Calculated properties

Ag2CdSnTe4 in I-42m, #121
functional: r2SCAN+rVV10
bulk modulus: 44 GPa

BaNiO2 in Cmcm, #63
functional: r2SCAN+U
bulk modulus: 85 GPa

hexagonal GdInO3
functional: r2SCAN
bulk modulus: 154 GPa

ErCd3 in Cmcm, #63
functional: r2SCAN
bulk modulus: 65 GPa

Ti3InO in Pm-3m, #221
functional: r2SCAN
bulk modulus: 138 GPa

H10B2N2 in Pc, #7
functional: r2SCAN
bulk modulus: 14 GPa

HfZr2O in Pnna
functional: r2SCAN
bulk modulus: 146 GPa

Hg2In2Te in R-3m, #166
functional: r2SCAN+rVV10
bulk modulus: 36 GPa

LaGaTeO6 in P-31c, #163
functional: r2SCAN
bulk modulus: 146 GPa

HfFe in Pm-3m, #221
functional: r2SCAN
bulk modulus: 157 GPa

Ag2MnGeTe4 in I-42m, #121
functional: r2SCAN
bulk modulus: 43 GPa

Ba2Ge in Pnma, #62
functional: r2SCAN
bulk modulus: 24 GPa

BaAu2SnS4 in C2221
functional: r2SCAN+rVV10
bulk modulus: 38 GPa

Na2Zn2C12O12·2H2O in P21/c, #14
functional: r2SCAN
bulk modulus: 48 GPa

Sc5In in Cmmm, #65
functional: r2SCAN
bulk modulus: 62 GPa

Sr8Bi11TaO38 in P2, #3
functional: r2SCAN
bulk modulus: 57 GPa

LaIr3 in R-3m, #166
functional: r2SCAN
bulk modulus: 197 GPa

LaNi2Ga5 in Immm
functional: r2SCAN
bulk modulus: 100 GPa

K2Y2B2P4O16(OH)2 in P-1, #2
functional: r2SCAN
bulk modulus: 45 GPa

CsPdAs in Immm, #71
functional: r2SCAN
bulk modulus: 39 GPa

Zr2Ag in I4/mmm, #139
functional: r2SCAN
bulk modulus: 107 GPa

Ag2HgSiTeSe3 in Cm, #8
functional: r2SCAN+rVV10
bulk modulus: 39 GPa

Nb6NiRh in Pm-3, #200
functional: r2SCAN
bulk modulus: 203 GPa

VTe7S8O32 in P1, #1
functional: r2SCAN
bulk modulus: 32 GPa

Ba3Ru2O7 in I4/mmm, #139
functional: r2SCAN+U
bulk modulus: 126 GPa

Na2ZnSnO4 in P2/m
functional: r2SCAN+rVV10
bulk modulus: 115 GPa

Sr7Cu44As23 in Fm-3m
functional: r2SCAN
bulk modulus: 96 GPa

CuAu6In3 in R-3, #148
functional: r2SCAN
bulk modulus: 100 GPa

MoGeAs in C2/m, #12
functional: r2SCAN
bulk modulus: 151 GPa

KCrZrS4 in P2/m, #10
functional: r2SCAN+rVV10
bulk modulus: 39 GPa

BeCdSn2As4 in I-4, #82
functional: r2SCAN+rVV10
bulk modulus: 64 GPa

Lu2SI2 in P-3m1, #164
functional: r2SCAN+rVV10
bulk modulus: 35 GPa